Crystal; Symmetry; Functional; Result
Bi4Pd15Mg; #123; r2SCAN; "dNN(Mg–Pd) 2.78 Å; nearest-neighbour Pd–Pd distance 2.78 Å; dNN(Pd–Bi) 2.81 Å"
C7H6Cl2N2O; #14; r2SCAN+rVV10; "dNN(H–N) 1.02 Å; dNN(C–H) 1.08 Å; dNN(C–O) 1.23 Å; nearest-neighbour C–C distance 1.39 Å; dNN(C–Cl) 1.74 Å"
olivine-type GdNaGeO4; -; r2SCAN; "dNN(Ge–O) 1.73 Å; dNN(Gd–O) 2.25 Å; dNN(Na–O) 2.40 Å"
C14H12ClNO3; #2; r2SCAN+rVV10; "dNN(H–N) 1.05 Å; dNN(C–H) 1.08 Å; dNN(C–O) 1.21 Å; dNN(C–N) 1.33 Å; nearest-neighbour C–C distance 1.35 Å; dNN(C–Cl) 1.74 Å"
Rh3Mg2O8; #12; r2SCAN; "dNN(Rh–O) 1.94 Å; dNN(Mg–O) 2.00 Å"
LaSrSeS; #160; r2SCAN+rVV10; "dNN(La–S) 2.96 Å; dNN(Sr–S) 2.99 Å; dNN(La–Se) 3.05 Å"
ordered Ga0.5Al0.5Se; #140; r2SCAN; "dNN(Al–Se) 2.40 Å; nearest-neighbour Ga–Ga distance 3.10 Å"
SnIn6Ba; #123; r2SCAN; "nearest-neighbour In–In distance 2.84 Å; dNN(In–Sn) 3.08 Å; dNN(Ba–In) 3.81 Å"
RhAlO3; #194; r2SCAN; "dNN(Al–O) 1.80 Å; dNN(Rh–O) 2.06 Å"
K3Ce3PuO8; R-3m; r2SCAN+U; "dNN(Pu–O) 2.25 Å; dNN(Ce–O) 2.40 Å; dNN(K–O) 2.86 Å"
Bi2GaMg3; #12; r2SCAN+rVV10; "dNN(Mg–Bi) 3.00 Å; dNN(Mg–Ga) 3.03 Å"
SnRhNiHf; #216; r2SCAN; "dNN(Hf–Ni) 2.75 Å; dNN(Hf–Rh) 2.75 Å; dNN(Ni–Sn) 2.75 Å"